rev-vdW-DF2 predicts that the on-top (AbA AbA) configuration of parallel double-layer MoSe₂ (under a vertical pressure of 2 GPa, sites lettered from the bottom, anions in capitals) (remark: not checked against measurements; sensitive to the choice of valence shells) has an energy (enthalpy) relative to AbA BcB stacking of 148.05 meV per unit cell and an interlayer spacing between the facing atomic planes of 3.546 Å.